compound, symmetry, method, volume [Å^3/atom]
Mn2NiGaN, P4/mmm, MACE-MPA-0 (machine-learned potential), 11.3
Yb2H3Br, P-3m1, r²SCAN, 13.9